α-tetrathiafulvalene (C6H4S4), +1.5% biaxial strain parallel to (001), zero out-of-plane strain / HSE06+D3(BJ) (remark: doubtful) / effective mass of electrons: 1.38 m0
B2AsN (space group R3m) / r2SCAN meta-GGA / D(E) averaged from about 0.2 eV below to about 0.2 eV above E_F: 0.036 states/eV per atom
Ti3Sn (space group Pm-3m), +0.8% biaxial strain in the (001) plane / r2SCAN meta-GGA (remark: doubtful: the average over energy may be far from the value at the Fermi level itself, and can even change the other way) / D(E) averaged from about 0.2 eV below to about 0.2 eV above E_F: 1.222 states/eV per atom
Pt3NbS8 (space group P-3m1) / rev-vdW-DF2 / D(E) averaged from about 0.4 eV below to about 0.4 eV above E_F: 0.224 states/eV per atom
SnSeO (space group P31), +0.5% biaxial strain in the (0001) plane / DFT (PBEsol) / V/N: 24.6 A^3/atom
BaMnAs (space group P4/nmm) / MS2 (remark: doubtful: it includes the strain energy of another functional's geometry) / enthalpy of formation: -0.59 eV per atom
MnAg2MgO4 (space group P2/m) / MACE-MPA-0 (machine-learned potential) / Voigt–Reuss–Hill shear modulus: 48.08 GPa / Young's modulus E in the Hill approximation: 127.0 GPa / Voigt-Reuss-Hill Poisson ratio ν_VRH: 0.320 / aggregate compressional wave velocity V_P: 5.508 km/s / transverse acoustic velocity v_T in polycrystalline form: 2.832 km/s / Debye temperature from elastic constants: 407.6 K
C5H5Br5 (space group P2_1/c), at a pressure of 8 GPa / HSE06+D3(BJ) / calculated energy band gap: 4.58 eV